We ran r2SCAN on Ti3NbC4 (Pm-3m) and found that its formation energy is -0.9 eV atom⁻¹.